First-principles data

Task: estimate the r2SCAN result for an O atom (bonded to 1 In, 1 Ga and 1 Zn; 2.78 Å from the defect) at an O vacancy holding one H (charge +1; as H on metal; the missing O was bonded to 1 Ga and 2 Zn; nearest metals Ga at 1.6 Å, Zn at 2.0 Å, Zn at 2.1 Å, Zn at 3.4 Å and Ga at 3.6 Å) in amorphous InGaZnO4 of low density (5.24 g/cm³) (remark: not checked against measurements; a learned potential made the glass; without the cell's charged background, about 0.2 eV higher per unit of positive charge; with the core hole its sign may differ).
Answer: O 1s binding energy shift in the initial-state approximation, relative to the O mean in the pristine film 0.06 eV and O 1s binding energy shift in the initial-state approximation, relative to the same atom without the defect 0.11 eV